Simulation summary

At the WC level, intermetallic Ba2LaAu (110) in P4mm (slab thickness = 5.5 Å) (remark: doubtful: it includes the strain energy of another functional's geometry) shows a γ_surf of 0.67 J/m².
At the r2SCAN level, Sc4InGeC2 (11-20) in P-6m2 (slab thickness = 8.2 Å) shows a γ_surf of 1.52 J/m².
At the HISS level, NaYSSe (11-20) in R3m (slab thickness = 6.0 Å) (remark: doubtful: it includes the strain energy of another functional's geometry) shows a γ_surf of 0.94 J/m².
According to r2SCAN, the (10-10) surface of titanium nickel silicide TiNiSi in P-62m (slab thickness = 15.7 Å) has a γ_surf of 2.75 J/m².
At the r2SCAN+D3(BJ) level, the (001) surface of barium niobium nitride Ba2NbN3 in C2/c (slab thickness = 13.1 Å) (remark: doubtful: it includes the strain energy of another functional's geometry) shows a γ_surf of 0.88 J/m².
At the r2SCAN+SOC level, the (010) surface of HfZr2Ti2N5 in Immm (8.9 Å film) (remark: doubtful: it includes the strain energy of another functional's geometry) shows a γ_surf of 1.55 J/m².
According to PBEsol, the (100) surface of hafnium tungsten oxide HfWO4 in P4/nmm (slab thickness = 3.5 Å) has a γ_surf of 1.03 J/m².
According to PBEsol, intermetallic ScHfNi (001) in Pnma (slab thickness = 7.6 Å) has a γ_surf of 1.87 J/m².
According to r2SCAN+SOC, the (11-20) surface of LaRhGa in P63/mmc (4.4 Å film) (remark: doubtful: it includes the strain energy of another functional's geometry) has a γ_surf of 1.05 J/m².
At the HSE06 level, AgBGeO4 (100) in I-4 (slab thickness = 9.7 Å) shows a γ_surf of 1.17 J/m².
According to BLYP, intermetallic CoNi3Al3 (110) in Imm2 (slab thickness = 10.5 Å) (remark: doubtful: it includes the strain energy of another functional's geometry) has a γ_surf of 0.81 J/m².
At the PBEsol level, the (101) surface of Fe2CoB2 in P4/mbm (7.6 Å film) shows a γ_surf of 3.26 J/m².
According to PET-OMat-S (machine-learned potential), intermetallic Ir4Pt5 (100) in I4/mmm (slab thickness = 8.2 Å) has a γ_surf of 2.14 J/m².
According to r2SCAN+SOC, the (100) surface of cesium lithium cadmium telluride CsLiCdTe2 in I-4m2 (slab thickness = 6.9 Å) (remark: doubtful: it includes the strain energy of another functional's geometry) has a γ_surf of 0.42 J/m².
At the PET-MAD-S 1.6 (machine-learned potential) level, Fr2VOF5 (100) in I4mm (slab thickness = 9.5 Å) shows a γ_surf of 0.24 J/m².
At the r2SCAN level, the (100) surface of vanadium niobium oxide VNbO4 in Cmm2 (slab thickness = 9.9 Å) (remark: doubtful: it includes the strain energy of another functional's geometry) shows a γ_surf of 1.08 J/m².